First-principles data

Task: estimate the r²SCAN result for F on O's site next to Y on Hf's site in monoclinic HfO2 (P21/c) (in its lowest form at each charge) (remark: the supercell may bias an open shell's anisotropy; not checked against measurements).
Answer: slope of the formation energy with tensile biaxial strain in the (001) plane (charge -1, Fermi level at the valence band top) -149 meV/% and slope of the formation energy with tensile strain under uniaxial stress along [100] (charge -1, Fermi level at the valence band top) -109 meV/%